Within r²SCAN-D4//ωB97X-D3(BJ), the gas-phase dissociative ionization e⁻ + YCl2(NEtMe) → YCl(NEtMe) + Cl⁺ + 2 e⁻ (remark: not checked against measurements) is found to have a thermochemical threshold energy at 0 K of 18.37 eV.
the gas-phase dissociative electron attachment e⁻ + RhMe3 → RhMe2 + CH3⁻ was studied in B2GP-PLYP-D3(BJ)//ωB97X-D3(BJ) (remark: not checked against measurements), where its thermochemical threshold energy at 0 K equals 2.58 eV.
Within B2GP-PLYP-D3(BJ)//ωB97X-D3(BJ), the gas-phase dissociative ionization e⁻ + GaMe3(C2H4) → GaMe2(C2H4)⁺ + CH3 + 2 e⁻ (remark: not checked against measurements) is found to have a thermochemical threshold energy at 0 K of 8.54 eV.
the gas-phase dissociative electron attachment e⁻ + AsHMe2 → AsMe2 + H⁻ was studied in r²SCAN-D4//ωB97X-D3(BJ) (remark: not checked against measurements), where its thermochemical threshold energy at 0 K equals 2.29 eV.
the gas-phase ion-pair formation e⁻ + LaCl2(SMe) → LaCl2⁺ + SMe⁻ + e⁻ was studied in ωB97M-V//ωB97X-D3(BJ) (remark: not checked against measurements), where its thermochemical threshold energy at 0 K equals 7.85 eV.
Within ωB97M-V//ωB97X-D3(BJ), the gas-phase electron-impact dissociative ionization WHCl₃ + e⁻ → Cl⁺ + WHCl₂ + 2e⁻ (remark: not checked against measurements) is found to have a thermochemical threshold energy at 0 K of 17.26 eV.
dissociative ionization of gaseous In(OH) to In + OH⁺ + 2 e⁻ by electron impact was studied in PBE0-D3(BJ)//ωB97X-D3(BJ) (remark: not checked against measurements), where its thermochemical threshold energy at 0 K equals 16.84 eV.
the gas-phase dissociative ionization e⁻ + PO2F → PO2⁺ + F + 2 e⁻ was studied in B2GP-PLYP-D3(BJ)//ωB97X-D3(BJ) (remark: not checked against measurements), where its thermochemical threshold energy at 0 K equals 15.77 eV.
the gas-phase dissociative electron attachment e⁻ + SiMe3(iPr) → SiMe3 + iPr⁻ was studied in ωB97M-V//ωB97X-D3(BJ) (remark: not checked against measurements), where its thermochemical threshold energy at 0 K equals 3.97 eV.
the gas-phase ion-pair formation e⁻ + VO(OiPr) → VO⁻ + OiPr⁺ (rearranged) + e⁻ was studied in B2GP-PLYP-D3(BJ)//ωB97X-D3(BJ) (remark: not checked against measurements; spin-contaminated), where its thermochemical threshold energy at 0 K equals 8.71 eV.
Within PBE0-D3(BJ)//ωB97X-D3(BJ), the gas-phase dissociative electron attachment e⁻ + HfCp2Me2 → HfCp2Me⁻ + CH3 (remark: not checked against measurements) is found to have a thermochemical threshold energy at 0 K of 2.68 eV.
Within PBE0-D3(BJ)//ωB97X-D3(BJ), the gas-phase DEA reaction FeH₂ + e⁻ → FeH + H⁻ (remark: not checked against measurements) is found to have a thermochemical threshold energy at 0 K of 2.18 eV.
the gas-phase electron-impact dissociative ionization AsH₂(NH₂) + e⁻ → H⁺ + AsH(NH₂) + 2e⁻ was studied in PBE0-D3(BJ)//ωB97X-D3(BJ) (remark: not checked against measurements), where its thermochemical threshold energy at 0 K equals 16.42 eV.
the gas-phase dissociative electron attachment e⁻ + Sn(SMe)4 → Sn(SMe)3 + SMe⁻ was studied in r²SCAN-D4//ωB97X-D3(BJ) (remark: not checked against measurements), where its thermochemical threshold energy at 0 K equals 0.90 eV.
Within B2GP-PLYP-D3(BJ)//ωB97X-D3(BJ), the gas-phase dissociative ionization e⁻ + AlH2(hmds) → AlH2⁺ + hmds + 2 e⁻ (hmds: bis(trimethylsilyl)amido) (remark: not checked against measurements) is found to have a thermochemical threshold energy at 0 K of 11.91 eV.
Within ωB97M-V//ωB97X-D3(BJ), gas-phase dissociative attachment (e + BH(NH₂)₂ → NH₂⁻ + BH(NH₂)) (remark: not checked against measurements) is found to have a thermochemical threshold energy at 0 K of 4.91 eV.